Formula & Space group & System & Method & Calculated band gap [eV] & measured \\
\hline
PbI2 & - & atomically thin sheet & SCAN & 2.8 & - \\
Pb4S3Se & R-3m & sheared by +4.5% between the [1-100] and [0001] axes & LDA & 0.2 & - \\
CsCl-type YTl & - & - & PBEsol & 0.0 & - \\
zinc-blende CdTe & - & uniaxially strained by +1.6% along [001], zero transverse strain & HSE06 & 1.4 & unstrained CdTe (zinc blende, F-43m): band gap = 1.5 eV \\
spinel Ga2MgO4 & - & under biaxial strain of -1% in the (001) plane & PBE & 2.9 & - \\
Al2AsSb & R3m & +3% uniaxial strain along [11-20] & LDA & 0.3 & - \\
GeSi3O8 & C2/m & +2% biaxial strain in the (010) plane & HSE06@PBE & 5.8 & - \\
K2HgSiSe4 & I-4 & - & PBE & 1.5 & - \\